DFT results

Formula; Space group; System; Method; Result
Y2Te4O11; C2/c; holes; r2SCAN+SOC; "Seebeck coefficient at 900 K (doping 1e+18 per cm³) 770 μV/K; Seebeck coefficient at 900 K (doping 1e+19 per cm³) 571 μV/K; Seebeck coefficient at 900 K (doping 1e+20 per cm³) 374 μV/K; Seebeck coefficient at 900 K (doping 1e+21 per cm³) 182 μV/K"
Sr3Ga2O6; I4/mmm, #139; free holes; r2SCAN+SOC; "Seebeck coefficient at 900 K (doping 1e+18 per cm³) 716 μV/K; Seebeck coefficient at 900 K (doping 1e+19 per cm³) 518 μV/K; Seebeck coefficient at 900 K (doping 1e+20 per cm³) 324 μV/K; Seebeck coefficient at 900 K (doping 1e+21 per cm³) 156 μV/K"
MgBe2Te3; Cc, #9; free holes; HSE06+SOC; "Seebeck coefficient at 900 K (doping 1e+18 per cm³) 625 μV/K; Seebeck coefficient at 900 K (doping 1e+19 per cm³) 427 μV/K; Seebeck coefficient at 900 K (doping 1e+20 per cm³) 238 μV/K; Seebeck coefficient at 900 K (doping 1e+21 per cm³) 89 μV/K"
InGaAl2O6; C2/c; electrons; HSE06+SOC; "Seebeck coefficient at 900 K (doping 1e+18 per cm³) -507 μV/K; Seebeck coefficient at 900 K (doping 1e+19 per cm³) -311 μV/K; Seebeck coefficient at 900 K (doping 1e+20 per cm³) -135 μV/K"